Calculated properties

1. CdMgTe (Cd content 62.5%)/MgTe heterojunction on CdTe(001): HSE06+SOC band offset CBM(MgTe) − CBM(Cd0.625Mg0.375Te) 0.671 eV, band offset VBM(Cd0.625Mg0.375Te) − VBM(MgTe) 0.432 eV, computed band gap E_g of Cd0.625Mg0.375Te 1.831 eV, computed band gap E_g of MgTe 2.935 eV